First-principles data

Formula	Space group	Case	Functional	Remark	Result
Na5HCl4	R-3m	(11-20) surface, 7.8 Å film	r2SCAN-L	doubtful: it includes the strain energy of another functional's geometry	γ_surf 0.36 J/m^2
AlO6ScZn3	R3m	neutral missing O atom (site 2 of 6), 33-atom supercell	DFT-HSE06	-	calculated largest energy gap near the Fermi level 3.701 eV; calculated highest occupied to lowest unoccupied eigenvalue gap 3.701 eV
zircon-type ScVO4	I41/amd	(110) surface, 4.8 Å film	DFT-r2SCAN	-	VBM depth below vacuum 8.10 eV
Al4CoCu2(11-20) surface	R-3m	4.1 Å slab	DFT-PBEsol	doubtful	electronic DOS in a window of about ±0.2 eV centered on the Fermi energy 0.682 states/eV per atom
AsBi2S2	C2/m	-	DFT-HSE06	-	lattice parameter along the a axis 10.95 angstrom; b-axis length 4.060 angstrom; cell length c 12.84 angstrom; cell angle beta (conventional cell) 113.0 °
As3Ga5NP(010) surface	Cm	5.7 Å slab	DFT-r2SCAN	-	electron affinity 4.56 eV
YGaI4	C2/m	neutral I vacancy (next to 2 Ga and 1 Y), 36-atom cell	DFT (LDA)	doubtful	M_tot per cell 0.491 μ_B; maximum site-projected spin moment 0.186 μ_B
Au2SnSb	R-3m	(11-20) surface, 6.1 Å film	PET-OMAD-S (machine-learned potential)	-	γ_surf 0.64 J/m^2
SrYPt2P2	P-3m1	neutral B interstitial, 24-atom cell	DFT-PBEsol	-	electronic DOS in a window of about ±0.4 eV centered on the Fermi energy 0.355 states/eV per atom
IrCoGe2	Fm-3m	(110) surface, 8.5 Å film	DFT-PBEsol	-	γ_surf 0.76 J/m^2
C2TiZr2(010) surface	C2/m	7.0 Å slab	HSE12s	-	calculated electronic band gap 0.00 eV
Li10N3Br	P-6m2	neutral Li vacancy (12-fold site), 28-atom cell	sX-LDA	doubtful	calculated largest energy gap near the Fermi level 0.239 eV
S3Sb4SeTe4	P1	-	PET-OMAD-S+D3(BJ) (machine-learned potential)	doubtful	mixing energy relative to SbTeSe and SbTeS in the C2/m structure 3.517 meV atom⁻¹
Ti5WRu4	P4/mmm	(110) surface, 8.6 Å film	DFT-HSE06	-	electronic DOS in a window of about ±0.2 eV centered on the Fermi energy 0.596 states/eV per atom
γ-GeMg2O4	-	Pd replacing Ge, on 1 of 8 sublattice sites	DFT (LDA)	-	M_tot per cell 1.999 μ_B; maximum site-projected spin moment 0.967 μ_B
InAuNiSn	C2/m	-	MACE-MPA-0 (machine-learned potential)	-	E_form -0.21 eV/atom
LaSe2	C2/m	As replacing Se (next to 4 La and 1 Se), on 1 of 16 sublattice sites	DFT-r2SCAN	-	ΔV_atom/V_atom 0.429 %
CoFeNi2Pt4	I4/mmm	-	MACE-MPA-0 (machine-learned potential)	-	lowest zone-center optical phonon frequency (negative if imaginary) 77.61 1/cm
GaNiTa(11-20) surface	P-6m2	8.2 Å slab	DFT-r2SCAN	-	average nearest-neighbour interatomic distance 2.482 angstrom; vertical distance between the film's topmost and bottommost nuclei 6.709 angstrom; smallest interatomic separation 2.314 angstrom
Ag7AuGa2Sb	Cm	-	DFT-HSE06	-	atomic volume 18.1 Å³ per atom
Hf2NbSb	P4/mmm	Zr replacing Nb, on 1 of 8 sublattice sites	DFT-r2SCAN	-	electronic DOS in a window of about ±0.4 eV centered on the Fermi energy 0.649 states/eV per atom
GaNiV(10-10) surface	P6_3/mmc	10.7 Å slab	DFT (LDA)	-	electronic DOS in a window of about ±0.2 eV centered on the Fermi energy 0.974 states/eV per atom
HfNbNiSi2	C2/m	-	DFT-r2SCAN	-	lattice parameter along the a axis 9.488 angstrom; b-axis length 3.820 angstrom; cell length c 9.281 angstrom
TiVAl2	P4/mmm	-	DFT-HSE06	-	calculated electronic band gap 0.00 eV